[rev-vdW-DF2] W(C2H5)F2(a) → WF2(a) + C2H5(a) on the tungsten (110) surface: W-C separation at the saddle point for the dissociating bond = 2.74 Å, absolute value of the transition-state imaginary frequency, frozen slab = 133 cm-1, q_ads(TS), net Bader charge = -0.81 e, ZPE correction to Ea,fwd = -0.05 eV